Calculated properties

Calculations on Sr3Al2O6 (tristrontium aluminate) [I4/mmm] with GGA-PBEsol yield a static εr of 13.3.